Calculated properties

r2SCAN+rVV10 gives a surface Ga atom (bonded to 5 O, and to Cl of the adsorbate; 1.8 Å below the adsorbate-free surface's top heavy atom) beside intact adsorbed MoO2Cl2 on amorphous InGaZnO4 with a surface OH density of 6.9 nm⁻² (areal coverage of 0.86 per square nanometer) (remark: one small patch, and a learned potential made the glass; the surface is metastable, as it has a lower form; partly dissociated, with a bond stretched by over 18%; at best metastable, as a reacted form is lower; a bond of the surface opens) a shortest bond length Ga-O of 1.86 Å, a longest bond length Ga-O of 2.16 Å and a bond length Ga-Cl (to the adsorbate) of 2.34 Å.